diffusion of the pair of substitutional Cu and a vacancy on Al sites along the Σ3 (111)[1-10] symmetric tilt grain boundary in CsCl-type RhAl was studied in RPBE (remark: not checked against measurements), where its energy of the defect at the boundary minus that of the same defect in bulk RhAl equals -0.64 eV.